Simulation summary

r2SCAN meta-GGA predicts that AgIn₂GaSn (space group P4/nmm) has a principal EFG component Vzz at the Sn site of 2.04 ×10²¹ V/m² and an EFG asymmetry parameter η at the Sn site of 0.00.
r2SCAN meta-GGA predicts that VW3Cr4 (space group P4/mmm) has a principal EFG component Vzz at the V site of -0.76 ×10²¹ V/m², an EFG asymmetry parameter η at the V site of 0.00, an absolute value of eQV_zz/h at the vanadium nucleus of 0.962 MHz and a highest V NQR frequency of 0.206 MHz.
r2SCAN+rVV10 predicts that Rb2Ag2MgBr6 (space group C2/m) has a principal EFG component Vzz at the Rb site of -1.19 ×10²¹ V/m², an EFG asymmetry parameter η at the Rb site of 0.06, an absolute value of eQV_zz/h at the rubidium nucleus of 3.83 MHz, a highest Rb NQR frequency of 1.92 MHz, a principal EFG component Vzz at the Ag site of 13.0 ×10²¹ V/m² and an EFG asymmetry parameter η at the Ag site of 0.44.
r2SCAN+rVV10 gives La6Ge3TeSe2 (space group C2/m) a principal EFG component Vzz at the Te site of -3.35 ×10²¹ V/m², an EFG asymmetry parameter η at the Te site of 0.45, a principal EFG component Vzz at the Se site of -1.79 ×10²¹ V/m² and an EFG asymmetry parameter η at the Se site of 0.37.
r2SCAN meta-GGA gives Sc₅Pd₂As (space group I4/mcm) a principal EFG component Vzz at the As site of 4.89 ×10²¹ V/m², an EFG asymmetry parameter η at the As site of 0.00, an absolute value of eQV_zz/h at the arsenic nucleus of 36.8 MHz and a highest As NQR frequency of 18.4 MHz.
r2SCAN meta-GGA gives NaCeIrH₆ (space group F4̄3m) a principal EFG component Vzz at the Na site of -0.03 ×10²¹ V/m², a principal EFG component Vzz at the H site of 0.86 ×10²¹ V/m², an EFG asymmetry parameter η at the H site of 0.32, an absolute value of eQV_zz/h at the hydrogen nucleus of 0.059 MHz and a highest H NQR frequency of 0.049 MHz.
r2SCAN meta-GGA predicts that ordered W₀.₂₅Mo₀.₇₅Cr (space group Pmmm) has a principal EFG component Vzz at the W site of -1.39 ×10²¹ V/m² and an EFG asymmetry parameter η at the W site of 0.38.
r2SCAN meta-GGA gives hafnium digermanide (HfGe₂) (space group Fddd) a principal EFG component Vzz at the Hf site of -7.99 ×10²¹ V/m², an EFG asymmetry parameter η at the Hf site of 0.38, an absolute value of eQV_zz/h at the hafnium nucleus of 651 MHz, a highest Hf NQR frequency of 137 MHz, a principal EFG component Vzz at the Ge site of -12.0 ×10²¹ V/m² and an EFG asymmetry parameter η at the Ge site of 0.39.
r2SCAN+rVV10 gives KYS₂ (space group R3̄m) a principal EFG component Vzz at the K site of -1.84 ×10²¹ V/m², an EFG asymmetry parameter η at the K site of 0.00, an absolute value of eQV_zz/h at the potassium nucleus of 2.69 MHz, a highest K NQR frequency of 1.34 MHz, a principal EFG component Vzz at the Y site of 1.92 ×10²¹ V/m² and an EFG asymmetry parameter η at the Y site of 0.00.
r2SCAN+rVV10 predicts that C₂₆H₃₂Cl₄N₄O₂Pt (space group P1̄) has a principal EFG component Vzz at the O site of 15.8 ×10²¹ V/m², an EFG asymmetry parameter η at the O site of 0.16, an absolute value of eQV_zz/h at the oxygen nucleus of 9.77 MHz and a highest O NQR frequency of 2.92 MHz.
r2SCAN meta-GGA predicts that LaMg₄Zn (space group P6̄2m) has a principal EFG component Vzz at the La site of -7.25 ×10²¹ V/m², an EFG asymmetry parameter η at the La site of 0.47, an absolute value of eQV_zz/h at the lanthanum nucleus of 36.1 MHz and a highest La NQR frequency of 7.56 MHz.
r2SCAN meta-GGA gives BiHfSbO₆ (space group P3̄1c) a principal EFG component Vzz at the Bi site of -4.22 ×10²¹ V/m², an EFG asymmetry parameter η at the Bi site of 0.00, an absolute value of eQV_zz/h at the bismuth nucleus of 43.1 MHz, a highest Bi NQR frequency of 7.18 MHz, a principal EFG component Vzz at the Hf site of 15.0 ×10²¹ V/m² and an EFG asymmetry parameter η at the Hf site of 0.00.
r2SCAN+U gives FrMn₂P₆O₁₈ (space group C2/m) a principal EFG component Vzz at the Fr site of 17.9 ×10²¹ V/m², an EFG asymmetry parameter η at the Fr site of 0.09, a principal EFG component Vzz at the Mn site of 2.63 ×10²¹ V/m², an EFG asymmetry parameter η at the Mn site of 1, an absolute value of eQV_zz/h at the manganese nucleus of 21.0 MHz and a highest Mn NQR frequency of 5.56 MHz.
r2SCAN+rVV10 predicts that Cu₂WTe₄ (space group I4̄2m) has a principal EFG component Vzz at the Cu site of -1.64 ×10²¹ V/m², an EFG asymmetry parameter η at the Cu site of 0.98, an absolute value of eQV_zz/h at the copper nucleus of 8.71 MHz, a highest Cu NQR frequency of 5.00 MHz, a principal EFG component Vzz at the W site of 0.99 ×10²¹ V/m² and an EFG asymmetry parameter η at the W site of 0.00.
r2SCAN+rVV10 predicts that K₃TlBr₆ (space group P2₁/c) has a principal EFG component Vzz at the Tl site of 4.42 ×10²¹ V/m² and an EFG asymmetry parameter η at the Tl site of 0.42.
r2SCAN+rVV10 gives Ba₆RhPd (space group C2/m) a principal EFG component Vzz at the Rh site of -0.37 ×10²¹ V/m², an EFG asymmetry parameter η at the Rh site of 0.94, a principal EFG component Vzz at the Pd site of 1.85 ×10²¹ V/m², an EFG asymmetry parameter η at the Pd site of 0.16, an absolute value of eQV_zz/h at the palladium nucleus of 29.5 MHz and a highest Pd NQR frequency of 8.80 MHz.
r2SCAN meta-GGA gives IrPdGa2 (space group P4/mmm) a principal EFG component Vzz at the Pd site of 4.00 ×10²¹ V/m², an EFG asymmetry parameter η at the Pd site of 0.00, an absolute value of eQV_zz/h at the palladium nucleus of 63.8 MHz, a highest Pd NQR frequency of 19.1 MHz, a principal EFG component Vzz at the Ga site of -2.20 ×10²¹ V/m² and an EFG asymmetry parameter η at the Ga site of 0.00.
r2SCAN meta-GGA gives FeZn₂Ga (space group I4/mmm) a principal EFG component Vzz at the Ga site of 8.41 ×10²¹ V/m², an EFG asymmetry parameter η at the Ga site of 0.00, an absolute value of eQV_zz/h at the gallium nucleus of 34.8 MHz and a highest Ga NQR frequency of 17.4 MHz.
r2SCAN+rVV10 predicts that GaZrBr7 (space group Pc) has a principal EFG component Vzz at the Ga site of -4.92 ×10²¹ V/m², an EFG asymmetry parameter η at the Ga site of 0.55, an absolute value of eQV_zz/h at the gallium nucleus of 20.3 MHz, a highest Ga NQR frequency of 10.7 MHz, a principal EFG component Vzz at the Zr site of 4.92 ×10²¹ V/m² and an EFG asymmetry parameter η at the Zr site of 0.49.
r2SCAN+rVV10 gives Te₂SO₇ (space group Pmn2₁) a principal EFG component Vzz at the Te site of -45.0 ×10²¹ V/m², an EFG asymmetry parameter η at the Te site of 0.16, a principal EFG component Vzz at the S site of -2.06 ×10²¹ V/m², an EFG asymmetry parameter η at the S site of 0.48, an absolute value of eQV_zz/h at the sulfur nucleus of 3.45 MHz and a highest S NQR frequency of 1.79 MHz.
r2SCAN+rVV10 predicts that Sr₂Ga (space group I4/mmm) has a principal EFG component Vzz at the Sr site of 0.83 ×10²¹ V/m², an EFG asymmetry parameter η at the Sr site of 0.00, an absolute value of eQV_zz/h at the strontium nucleus of 6.14 MHz, a highest Sr NQR frequency of 1.02 MHz, a principal EFG component Vzz at the Ga site of -2.01 ×10²¹ V/m² and an EFG asymmetry parameter η at the Ga site of 0.00.
r2SCAN meta-GGA gives Hf₃Rh₄Cu (space group Pmmm) a principal EFG component Vzz at the Cu site of -2.96 ×10²¹ V/m², an EFG asymmetry parameter η at the Cu site of 0.05, an absolute value of eQV_zz/h at the copper nucleus of 15.7 MHz and a highest Cu NQR frequency of 7.87 MHz.
r2SCAN+rVV10 predicts that Ba₂GaTe (space group Cmcm) has a principal EFG component Vzz at the Ga site of 4.58 ×10²¹ V/m², an EFG asymmetry parameter η at the Ga site of 0.52, an absolute value of eQV_zz/h at the gallium nucleus of 18.9 MHz, a highest Ga NQR frequency of 9.88 MHz, a principal EFG component Vzz at the Te site of 1.90 ×10²¹ V/m² and an EFG asymmetry parameter η at the Te site of 0.73.
r2SCAN meta-GGA predicts that W₂Cr₃Si (space group R3̄m) has a principal EFG component Vzz at the W site of -8.28 ×10²¹ V/m², an EFG asymmetry parameter η at the W site of 0.05, a principal EFG component Vzz at the Cr site of 4.44 ×10²¹ V/m², an EFG asymmetry parameter η at the Cr site of 0.87, an absolute value of eQV_zz/h at the chromium nucleus of 16.1 MHz and a highest Cr NQR frequency of 9.00 MHz.
r2SCAN meta-GGA gives PaSc₂Fe₂ (space group Immm) a principal EFG component Vzz at the Sc site of 1.99 ×10²¹ V/m², an EFG asymmetry parameter η at the Sc site of 0.64, an absolute value of eQV_zz/h at the scandium nucleus of 10.6 MHz, a highest Sc NQR frequency of 2.17 MHz, a principal EFG component Vzz at the Fe site of 3.17 ×10²¹ V/m² and an EFG asymmetry parameter η at the Fe site of 0.49.
r2SCAN+rVV10 gives KAcSnBr₆ (space group P4₂nm) a principal EFG component Vzz at the Sn site of -1.21 ×10²¹ V/m² and an EFG asymmetry parameter η at the Sn site of 0.03.
r2SCAN meta-GGA gives K₂Ga₂Sn (space group I4/mmm) a principal EFG component Vzz at the Ga site of 8.43 ×10²¹ V/m², an EFG asymmetry parameter η at the Ga site of 0.23, an absolute value of eQV_zz/h at the gallium nucleus of 34.9 MHz, a highest Ga NQR frequency of 17.6 MHz, a principal EFG component Vzz at the Sn site of 2.31 ×10²¹ V/m² and an EFG asymmetry parameter η at the Sn site of 0.00.
r2SCAN meta-GGA predicts that YZr₂Nb (space group P4/mmm) has a principal EFG component Vzz at the Nb site of 5.23 ×10²¹ V/m², an EFG asymmetry parameter η at the Nb site of 0.00, an absolute value of eQV_zz/h at the niobium nucleus of 40.5 MHz and a highest Nb NQR frequency of 6.75 MHz.
r2SCAN meta-GGA predicts that K₂HfTeO₆ (space group Fm3̄m) has a principal EFG component Vzz at the K site of 0.00 ×10²¹ V/m², a principal EFG component Vzz at the Hf site of 0.00 ×10²¹ V/m², a principal EFG component Vzz at the Te site of 0.00 ×10²¹ V/m², a principal EFG component Vzz at the O site of 12.1 ×10²¹ V/m², an EFG asymmetry parameter η at the O site of 0.00 and an absolute value of eQV_zz/h at the oxygen nucleus of 7.50 MHz.
r2SCAN+U gives MgMnO2 (space group Fd-3m) a principal EFG component Vzz at the Mg site of -0.36 ×10²¹ V/m², an EFG asymmetry parameter η at the Mg site of 0.11, an absolute value of eQV_zz/h at the magnesium nucleus of 1.75 MHz, a highest Mg NQR frequency of 0.524 MHz, a principal EFG component Vzz at the Mn site of 0.95 ×10²¹ V/m² and an EFG asymmetry parameter η at the Mn site of 0.04.
r2SCAN meta-GGA predicts that Mg₂ZnP₂ (space group P3m1) has a principal EFG component Vzz at the Zn site of 2.68 ×10²¹ V/m², an EFG asymmetry parameter η at the Zn site of 0.00, an absolute value of eQV_zz/h at the zinc nucleus of 7.90 MHz and a highest Zn NQR frequency of 2.37 MHz.
r2SCAN meta-GGA predicts that CuAuS₄ (space group P2/c) has a principal EFG component Vzz at the Cu site of -0.96 ×10²¹ V/m², an EFG asymmetry parameter η at the Cu site of 0.76, an absolute value of eQV_zz/h at the copper nucleus of 5.10 MHz and a highest Cu NQR frequency of 2.79 MHz.